## gas-phase addition WO2Cl2 + SiCl(CH3)3 → WO(Si(CH3)3(O))Cl3
ωB97M-V//ωB97X-D3(BJ) results
remark: not checked against measurements
enthalpy of activation at 298 K (singlet pathway, from separated reactants): 59.5 kJ/mol

## gas-phase protolysis Ti(CH3)2Cp2 + CH3OH → Ti(CH3O)(CH3)2Cp + CpH
ωB97M-V//ωB97X-D3(BJ) results
remark: this method missed its lab check on activation energies; part of the path wasn't followed, so the barrier may be higher
enthalpy of activation at 298 K (singlet pathway, from separated reactants): 80.4 kJ/mol

## gas-phase silylation MoH2(EtCp)2 + SiH4 → MoH(EtCp)2(SiH3) + H2
PW6B95-D3(BJ)//ωB97X-D3(BJ) results
remark: not checked against measurements
enthalpy of activation at 298 K (singlet pathway, from separated reactants): 177.6 kJ/mol

## the gas-phase protolysis SiHCl3 + CH3CH2OH → SiCl3OCH2CH3 + H2
PW6B95-D3(BJ)//ωB97X-D3(BJ) results
remark: the same calculation in ωB97M-V missed its lab check on activation energies
enthalpy of activation at 298 K (singlet pathway, from separated reactants): 107.6 kJ/mol

## protonolysis reaction Nb(CH3)3Cl2(g) + HCOOH(g) → Nb(HCOO)(CH3)2Cl2(g) + CH4(g)
ωB97M-V//ωB97X-D3(BJ) results
remark: this method missed its lab check on activation energies
enthalpy of activation at 298 K (singlet pathway, from separated reactants): 9.9 kJ/mol

## gas-phase protolysis NbH3Cp2 + HI → NbH2Cp2I + H2
ωB97M-V//ωB97X-D3(BJ) results
remark: this method missed its lab check on activation energies
enthalpy of activation at 298 K (singlet pathway, from separated reactants): 41.7 kJ/mol

## the gas-phase oxidative addition TaHCp2 + NH3 → TaH2(NH2)Cp2
ωB97M-V//ωB97X-D3(BJ) results
remark: this method missed its lab check on activation energies; strong spin-orbit coupling is left out
ΔH‡(298 K) relative to separated reactants on the triplet surface: 125.9 kJ/mol

## the gas-phase protolysis Hf(N(CH3)2)4 + CH3OH → Hf(N(CH3)2)3(CH3O) + HN(CH3)2
PBE0-D3(BJ)//ωB97X-D3(BJ) results
remark: the same calculation in ωB97M-V missed its lab check on activation energies
enthalpy of activation at 298 K (singlet pathway, from separated reactants): -41.6 kJ/mol

## gas-phase formation of RuClF4 and SiCl3F from RuF5 and SiCl4 via ligand exchange
r2SCAN-D4//ωB97X-D3(BJ) results
remark: not checked against measurements
enthalpy change from separated reactants to the quartet-path TS at 298 K: -39.5 kJ/mol

## abstraction GeCl2(g) + SiCl3(g) → GeCl(g) + SiCl4(g)
ωB97M-V//ωB97X-D3(BJ) results
remark: this method missed its lab check on activation energies
H(TS) − H(separated reactants) at 298 K on the doublet (S = 1/2) surface: -30.0 kJ/mol

## gas-phase protolysis Hf(N(CH3)2)3Cp + CH3OH → Hf(N(CH3)2)2(CH3O)Cp + HN(CH3)2
ωB97M-V//ωB97X-D3(BJ) results
remark: this method missed its lab check on activation energies; a lower saddle may exist
enthalpy of activation at 298 K (singlet pathway, from separated reactants): -25.8 kJ/mol

## the gas-phase ligand exchange SiH3Br + AlH3 → SiH4 + AlH2Br
ωB97M-V//ωB97X-D3(BJ) results
remark: not checked against measurements
enthalpy of activation at 298 K (singlet pathway, from separated reactants): 2.3 kJ/mol

## gas-phase formation of NbH4Cl and SiH3Cl from NbH3Cl2 and SiH4 via ligand exchange
CCSD(T)//ωB97X-D3(BJ) results
remark: not checked against measurements; the saddle lies below the separated products; its basis overbinds saddles with such heavy atoms, so the barrier is probably too low
enthalpy of activation at 298 K (singlet pathway, from separated reactants): 69.6 kJ/mol

## protonolysis reaction InClI2(g) + HI(g) → InI3(g) + HCl(g)
PBE0-D3(BJ)//ωB97X-D3(BJ) results
remark: the same calculation in ωB97M-V missed its lab check on activation energies
enthalpy of activation at 298 K (singlet pathway, from separated reactants): -27.2 kJ/mol

## abstraction ReF6(g) + CH3(g) → ReF5(g) + CH3F(g)
r2SCAN-D4//ωB97X-D3(BJ) results
remark: the same calculation in ωB97M-V missed its lab check on activation energies; strong spin-orbit coupling is left out
ΔH‡(298 K) relative to separated reactants on the triplet surface: -16.0 kJ/mol

## gas-phase ligand substitution of Nb(CH3)3Cl2 with SiH3N(CH3)2, giving Nb(N(CH3)2)(CH3)2Cl2 and releasing SiH3CH3
PBE0-D3(BJ)//ωB97X-D3(BJ) results
remark: not checked against measurements
enthalpy of activation at 298 K (singlet pathway, from separated reactants): 71.4 kJ/mol

## the gas-phase abstraction Ti(N(CH3)2)2Cl2 + SiCl3 → Ti(N(CH3)2)2Cl + SiCl4
ωB97M-V//ωB97X-D3(BJ) results
remark: this method missed its lab check on activation energies
H(TS) − H(separated reactants) at 298 K on the doublet (S = 1/2) surface: -11.8 kJ/mol

## gas-phase ligand exchange Ti(N(CH3)2)2Cl2 + Al(CH3)3 → Ti(N(CH3)2)(CH3)Cl2 + Al(N(CH3)2)(CH3)2
r2SCAN-D4//ωB97X-D3(BJ) results
remark: not checked against measurements; the saddle lies below the separated products
enthalpy of activation at 298 K (singlet pathway, from separated reactants): 7.9 kJ/mol

## the gas-phase protolysis VOCl3 + CH3OH → VO(CH3O)Cl2 + HCl
PW6B95-D3(BJ)//ωB97X-D3(BJ) results
remark: the same calculation in ωB97M-V missed its lab check on activation energies
enthalpy of activation at 298 K (singlet pathway, from separated reactants): 37.4 kJ/mol

## protonolysis reaction TiF4(g) + PH3(g) → Ti(PH2)F3(g) + HF(g)
ωB97M-V//ωB97X-D3(BJ) results
remark: this method missed its lab check on activation energies
enthalpy of activation at 298 K (singlet pathway, from separated reactants): 164.6 kJ/mol

## protonolysis reaction Zr(OH)3Cl(g) + H2O(g) → Zr(OH)4(g) + HCl(g)
PBE0-D3(BJ)//ωB97X-D3(BJ) results
remark: the same calculation in ωB97M-V missed its lab check on activation energies; the saddle lies below the separated products
enthalpy of activation at 298 K (singlet pathway, from separated reactants): 17.3 kJ/mol

## protonolysis reaction Zn(C2H5)(OH)(g) + H2O(g) → Zn(OH)2(g) + C2H6(g)
ωB97M-V//ωB97X-D3(BJ) results
remark: this method missed its lab check on activation energies
enthalpy of activation at 298 K (singlet pathway, from separated reactants): 85.0 kJ/mol

## the gas-phase protolysis RuF5 + (CH3)2NNH2 → Ru(CH3N(CH3)NH)F4 + HF
ωB97M-V//ωB97X-D3(BJ) results
remark: this method missed its lab check on activation energies
H(TS) − H(separated reactants) at 298 K on the doublet (S = 1/2) surface: -156.1 kJ/mol

## the gas-phase ligand exchange Cu(iPr-amd) + SiCl4 → CuCl + SiCl3N(C(CH3)(NCH(CH3)2))(CH(CH3)2), iPr-amd: N,N'-diisopropylacetamidinate
PBE0-D3(BJ)//ωB97X-D3(BJ) results
remark: not checked against measurements
enthalpy of activation at 298 K (singlet pathway, from separated reactants): -4.5 kJ/mol

## gas-phase abstraction Ir(EtCp)(CO)2 + H → Ir(cyclo[C(CH2CH2)CHCHCHCH])(CO)2 + H2
PW6B95-D3(BJ)//ωB97X-D3(BJ) results
remark: the same calculation in ωB97M-V missed its lab check on activation energies
H(TS) − H(separated reactants) at 298 K on the doublet (S = 1/2) surface: 29.2 kJ/mol

## gas-phase formation of SiHBr3 and SiHBrCl2 from SiBr4 and SiH2Cl2 via ligand exchange
r2SCAN-D4//ωB97X-D3(BJ) results
remark: not checked against measurements
enthalpy of activation at 298 K (singlet pathway, from separated reactants): 165.7 kJ/mol

## gas-phase formation of AlH3 and SiH3CH2CH3 from AlH2(C2H5) and SiH4 via ligand exchange
PW6B95-D3(BJ)//ωB97X-D3(BJ) results
remark: not checked against measurements
enthalpy of activation at 298 K (singlet pathway, from separated reactants): 75.0 kJ/mol

## protonolysis reaction HfFI3(g) + HI(g) → HfI4(g) + HF(g)
CCSD(T)//ωB97X-D3(BJ) results
remark: the same calculation in ωB97M-V missed its lab check on activation energies; its basis overbinds saddles with such heavy atoms, so the barrier is probably too low
enthalpy of activation at 298 K (singlet pathway, from separated reactants): 40.7 kJ/mol

## gas-phase abstraction Mo(PhMe)2 + H → Mo(cyclo[C(CH2)CHCHCHCHCH])(PhMe) + H2
r2SCAN-D4//ωB97X-D3(BJ) results
remark: the same calculation in ωB97M-V missed its lab check on activation energies
H(TS) − H(separated reactants) at 298 K on the doublet (S = 1/2) surface: -0.2 kJ/mol

## gas-phase abstraction Ru(chd)(CO)3 + Br → Ru(cyclo[CH2CHCHCHCHCH])(CO)3 + HBr, chd: 1,3-cyclohexadiene
r2SCAN-D4//ωB97X-D3(BJ) results
remark: the same calculation in ωB97M-V missed its lab check on activation energies; the saddle lies below the separated products
H(TS) − H(separated reactants) at 298 K on the doublet (S = 1/2) surface: -50.1 kJ/mol

## protonolysis reaction Mo(OH)2F4(g) + H2O(g) → Mo(OH)3F3(g) + HF(g)
PBE0-D3(BJ)//ωB97X-D3(BJ) results
remark: the same calculation in ωB97M-V missed its lab check on activation energies
enthalpy of activation at 298 K (singlet pathway, from separated reactants): 43.4 kJ/mol

## gas-phase formation of ZrHCl3 and GeH3Cl from ZrCl4 and GeH4 via ligand exchange
PBE0-D3(BJ)//ωB97X-D3(BJ) results
remark: not checked against measurements; the saddle lies below the separated products
enthalpy of activation at 298 K (singlet pathway, from separated reactants): 130.8 kJ/mol